Calculated properties

[rev-vdW-DF2] mitrofanovite Pt3Te4 (R-3m): density of states within about 0.2 eV of the Fermi energy = 0.389 states/eV per atom
[r2SCAN+SOC] TiW2Al2 (P4/mbm): density of states within about 0.2 eV of the Fermi energy = 0.311 states/eV per atom